Crystal; Symmetry; System; Method; Result; measured
Sr₃MgO₄; Amm2, no. 38; -; r2SCAN; formation energy -2.8 eV atom⁻¹; -
Cs₂KSbF₆; Fm3̄m, no. 225; -; r2SCAN; bulk modulus B_0 34 GPa; -
SbAsSe₃; P2₁/c, no. 14; -; HSE06; calculated minimum direct energy gap 1.90 eV; -
Ti₅Sn; P2₁/m, no. 11; (100)-oriented surface; r2SCAN; surface energy 1.7 J/m2; -
melilite-type Ba₂CuGe₂O₇; -; -; r2SCAN+U; bulk modulus B_0 83 GPa; -
Fe₉ZnGe₂; I4/mmm, no. 139; -; PBEsol+DMFT at 600 K with a fixed double counting, paramagnetic; "charge gap of the paramagnetic DMFT solution 0.0 eV; largest instantaneous local magnetic moment along one axis from DMFT 2.51 μB; DMFT long-time local moment along one axis in the paramagnetic state, maximum over sites 2.16 μB"; -
Sb₈Se₃; R3̄m, no. 166; -; rev-vdW-DF2; total magnetic moment per atom 0.0 μ_B/atom; -
Fe₃Co₇; C2/m, no. 12; (201)-oriented surface; r2SCAN; surface energy 2.7 J/m2; -
dimorphite (As₄S₃); -; -; r2SCAN+D4; formation energy -0.1 eV atom⁻¹; -
Ti5NbC3; C2/m; -; r2SCAN; formation energy -0.7 eV atom⁻¹; -
K₂ZnSiTe₄; I4̄2m, no. 121; -; evGW0 from r2SCAN; smallest direct gap from eigenvalue self-consistent GW0 2.56 eV; -
W3Mo; Fm-3m; (331) surface; r2SCAN; surface energy 3.6 J/m2; -
PbCu₂SeS₂; Cmc2₁, no. 36; -; r2SCAN; formation energy -0.3 eV atom⁻¹; -
Mg2HgZnSe4; I-42m; -; G0W0 from r2SCAN, before the exciton; one-shot GW bandgap before subtracting the exciton binding energy 2.55 eV; -
MgNb2B6; P6/mmm; -; r2SCAN; "modulus of rigidity (G) 186 GPa; modulus of elasticity in tension 437 GPa"; -
LiSr₄B₃N₆; Im3̄m, no. 229; -; diffusion Monte Carlo on cohesion (with LDA's fixed nodes); cohesive energy E_coh from diffusion quantum Monte Carlo 5.20 eV atom⁻¹; -
Pt₂SnSb₂Te; Pm, no. 6; spin polarization neglected; r2SCAN; average volume per atom 24 Å3/atom; -
MnZrO₃; R3c, no. 161; -; r2SCAN+U; "modulus of rigidity (G) 75 GPa; modulus of elasticity in tension 197 GPa"; -
Na₂InCl₅; Cmcm, no. 63; -; HSE06; "calculated minimum direct energy gap 4.35 eV; calculated band gap with SOC 4.23 eV"; -
Ta₂AuAl₃; P6₃/mmc, no. 194; -; r2SCAN; formation energy -0.4 eV atom⁻¹; -
Tc₃P; I4̄2m, no. 121; -; r2SCAN; bulk modulus B_0 272 GPa; -
CsCl-type NiAl; -; -; r2SCAN; formation energy -0.7 eV atom⁻¹; formation enthalpy = -28.3 kcal/mol (CsCl type, 298 K)
GaZrNbO₆; P4₂nm, no. 102; (110)-oriented surface; r2SCAN; surface energy 0.9 J/m2; -
Ga₂SiTe; P4̄m2, no. 115; -; HSE06; average volume per atom 26 Å3/atom; -